Task: estimate the r2SCAN+rVV10//rev-vdW-DF2 result for the elementary step SiBr$_{2}$Cl* + * → SiBrCl* + Br* on Mo$_{5}$Si$_{3}$(110) with Si termination (remark: not checked against measurements).
Answer: Δ$_{r}$E for separately adsorbed species -1.06 eV

Q: What does LAK ΔSCF on r2SCAN geometries give for a hydroxyl's O at interstitial H (charge -1; with two electrons trapped on metals) in amorphous indium-zinc oxide (5:1 In:Zn) (remark: a learned potential made the glass; without the cell's charged background, about 0.2 eV higher per unit of positive charge; most sites may ionize in a larger cell; some sites aren't minima in HSE06; most sites include a lasting rearrangement of the glass; most sites are probably less stable than at charge +1)?
A: The avg. ΔBE(O 1s) (29 sites, vs. mean O BE of the defect-free film) is 1.24 eV, the lowest of 29 site-resolved oxygen 1s binding-energy shifts, with the oxygen mean in the defect-free film taken as zero is 0.36 eV, the highest of 29 site-resolved oxygen 1s binding-energy shifts, with the oxygen mean in the defect-free film taken as zero is 2.13 eV, the O 1s core-level binding energy shift relative to the O average in the defect-free film, averaged over the 7 sites bonded to 2 In and 1 Zn is 1.21 eV, the mean O 1s core-level binding-energy shift over the 12 sites bonded to 3 In (relative to the O mean in the defect-free film) is 1.47 eV and the O 1s core-level binding energy shift relative to the O average in the defect-free film, averaged over the 4 sites bonded to 1 In and 1 Zn is 1.09 eV.

Q: What does rev-vdW-DF2 give for the reaction AlH2(iPr-amd)* → AlH2* + iPr-amd* on Al-terminated Ni2Al3(10-11) (iPr-amd: N,N'-diisopropylacetamidinate) (remark: this method puts whole depositions too far uphill)?
A: The Δ$_{r}$E for separately adsorbed species is -0.41 eV.

Task: estimate the r2SCAN+rVV10 result for pyridine adsorbed on α-quartz SiO2(10-10) with 7.6 vicinal silanols per nm² (non-dissociative adsorption, θ = 0.76 nm⁻²) (remark: this method missed its lab check).
Answer: E$_{ad}$ (negative values indicate attraction to the surface) -0.83 eV

Q: What does r2SCAN ΔSCF on r2SCAN+rVV10 geometries give for a C atom (bonded to 3 H and N; one of 2 alike) of intact adsorbed HNMe2 on hydroxylated anatase TiO2(001), with 4.7 terminal OH per nm² (coverage 0.78 per nm²) (remark: the real surface's full reconstruction is left out; at best metastable, as a reacted form is lower)?
A: The C 1s BE (vs. E$_{vac}$ of the adsorbate-free surface, one-point calibration to experiment) is 291.22 eV.

Task: estimate the LC-ωPBE-D3(BJ)/SMD//B3LYP-D4 result for the attack of OH⁻, accompanied by N(CH$_{3}$)$_{4}$⁺, that cleaves the Si–N bond of Si(CH$_{2}$SiH$_{3}$)(OH)$_{2}$-NHSiH$_{3}$ (a molecular model of SiCN) in water (associative mechanism, 3 additional explicit waters, preformed etchant complex at 1 mol/L) (remark: this method missed its lab check).
Answer: relative Gibbs energy of the post-reaction complex (25 °C, separated reactants as zero) -29.5 kJ/mol

Task: estimate the PBEsol on HSE06 geometries result for Si on Hf's site next to a vacancy of O in HfO2 (space group Pca21) (charge -3, spin 1/2, on the O site with 3 Hf at a mean 2.10 Å, about C1 symmetry, nucleus: Hf with 6 O at 2.03 to 2.23 Å, 3.14 Å from the atom with the most spin) (remark: the electron may be partly the host's own).
Answer: site spin magnetisation (Voronoi-cell integration) 0.210 electrons

Task: estimate the PBEsol result for ZrO$_{2}$:Zn (Pca2₁, 3.12% cation-site substitution, 1.56% of O sites vacant for charge balance) (0% biaxially strained (001) film, disorder represented by a single Zr$_{31}$ZnO$_{63}$ SQS, concerted polarization flip via Pbcm as the oxygens pass between cations from one side of their plane to the other) (remark: the same calculation in r2SCAN+rVV10 missed its lab check; real films switch at far lower fields).
Answer: intrinsic coercive field from the maximum slope of the switching path, forward 14.1 MV/cm and intrinsic coercive field for backward switching, from the steepest slope of the energy path 14.1 MV/cm

Task: estimate the HSE06 on r2SCAN+rVV10 geometries result for antipolar orthorhombic (Pbca) HfO2 with Ag on 6.25% of the cation sites and compensating vacancies on 4.69% of the O sites (stress-free, one quasi-random Hf30Ag2O61 cell) (remark: not checked against measurements).
Answer: energy relative to the polar orthorhombic Pca2_1 phase -8.8 meV per formula unit

Q: What does HSE06//r2SCAN+rVV10 give for initially bare Si0.5Ge0.5(100), with buckled dimers (p(2×2)), after adsorbing 1.6 Cl per nm² (1.23 nm² cell) (remark: one random arrangement of the alloy; r2SCAN+rVV10 missed its lab check on level shifts)?
A: The ΔV$_{vac}$ relative to the unmodified surface, referenced to the bulk-like potential in the slab interior is 0.40 eV.

Task: estimate the ωB97M-V//r2SCAN+rVV10 result for the reaction La* + 3 Cl* + CF3COOH(g) → La vacancy + LaCl2(CF3COO)(g) + HCl(g) at a top La atom (originally bonded to 8 Cl) on (10-10) LaCl$_{3}$ surface (surface area of 1.96 nm² per cell) (remark: r2SCAN+rVV10 missed its lab check on which materials etch).
Answer: total reaction energy per atom removed 5.14 eV

Task: estimate the r2SCAN+rVV10 result for the 7-cation-layer free-standing (0001) slab of hexagonal wurtzite AlN (P63mc) (2 × 2, OH⁻ and H⁺ adsorbed on the positive and negative faces respectively, 3 of each per cell, 1 In for Al per 33 Å² cell in the outermost cation layer on the negative side) (remark: not checked against measurements; sensitive to the arrangement of H).
Answer: Δ[E$_{vac}$(+P face) − E$_{vac}$(−P face)] on doping 0.01 eV